DFT results

Task: estimate the r²SCAN result for the (N_Si + N_Si) complex in diamond cubic elemental silicon (Fd-3m, cubic) (charge 0, D3d symmetry, local vibrational mode: the highest of 2, shared by the defect's N and N, 2-fold degenerate).
Answer: ν_harm 681 1/cm, ω_harm (64-site cell, 1 k-point) 669 1/cm and harmonic frequency with ¹⁵N substituted for ¹⁴N at both N atoms of the defect 663 1/cm

Task: estimate the rev-vdW-DF2 result for the band of the bend of NH bonded to two Si (the higher in wavenumber of 2 such; one mode per cell) at the reacting site before the step N-H* + SiMe2(NMe2)2 → N-SiMe2(NMe2)* + HNMe2 on NH2/NH-terminated β-Si3N4(0001) (6.0 NH2 nm⁻², 6.0 NH nm⁻²) (1.5 nm² cell) (remark: such values missed their lab check in r2SCAN+rVV10).
Answer: ν̃_harm 1188 1/cm

Task: estimate the ωB97X-D3(BJ) result for gaseous SiFClBr (name: bromochlorofluorosilyl radical).
Answer: mode 1 harmonic frequency (6 modes sorted low to high) 142 1/cm, mode 2 harmonic frequency (6 modes sorted low to high) 210 1/cm, mode 3 harmonic frequency (6 modes sorted low to high) 273 1/cm, mode 4 harmonic frequency (6 modes sorted low to high) 442 1/cm, mode 5 harmonic frequency (6 modes sorted low to high) 581 1/cm and mode 6 harmonic frequency (6 modes sorted low to high) 899 1/cm

Task: estimate the r2SCAN+rVV10 result for the band of the twist of NH2 bonded to Hf and Si (mixed with the wag of NH2 bonded to Hf and Si; the lower in wavenumber of 2 such; one mode per cell) at the reacting site after the step N-H* + HfCl4 → N-HfCl3* + HCl on α-cristobalite SiO2(101) with 4.9 NH2 per nm² (1.6 nm² cell) (remark: such values missed their lab check in r2SCAN+rVV10; one of several forms of this termination; the product may have lower forms).
Answer: ν̃_harm 980 1/cm and harmonic wavenumber with deuterium substituted for hydrogen 774 1/cm

Q: What does RPBE at r2SCAN's lattice give for the (H_i + Al_Hf) complex in polar orthorhombic hafnium dioxide (Pca2_1, orthorhombic) (charge -2, C1 symmetry, local vibrational mode: the 3rd highest of 3)?
A: The ω_harm (96-site cell, 1 k-point) is 1085 1/cm.

Task: estimate the GGA-PBEsol result for the band of the Si-O stretch of O bonded to two Al and Si (one mode per cell) at the reacting site after the step O-H* + SiCl4 → O-SiCl3* + HCl on hydroxyl-covered (0001) face of alpha-Al2O3 with 15.3 bridged OH groups/nm² (1.4 nm² cell) (remark: such values missed their lab check in r2SCAN+rVV10; the product may have lower forms).
Answer: ν̃_harm 1004 1/cm